Q: What does r2SCAN+rVV10 give for a surface W atom (bonded to 2 N; 0.4 Å below the surface's top heavy atom; one of 8 alike) of bare tetragonal W2N(001), of the β-Mo2N type (remark: the surface is metastable, as it has a lower form)?
A: The bond length W-N is 2.17 Å.